Calculated properties

C15 Co₂Zr (Fd3̄m, cubic), treated as non-magnetic; DFT-PBE; near-Fermi-level density of states (DOS, window half-width ≈ 0.2 eV): 1.310 states/eV per atom; energy relative to the ferromagnetically initialized state: 0.31 meV per Co atom
RuFe2Pt (P4/mmm); optB88-vdW (remark: doubtful: it includes the strain energy of another functional's geometry); formation energy per atom: -0.01 eV atom⁻¹
Cu2TlSe2O10 (C2/m); DFT-PBEsol (remark: doubtful); magnetic moment: 0.00 μB/atom
GaBN2 (P3m1); DFT-r2SCAN; mean atomic volume: 8.6 A^3/atom